Computed values

We ran RPBE on atomic O adsorbed on bare TiN(111), ending in Ti (coverage of 1.08 × 10¹⁴ cm⁻²) (remark: the slab's magnetism is unchecked) and found that its d_min(O_ads-Ti_surf) is 1.99 Å.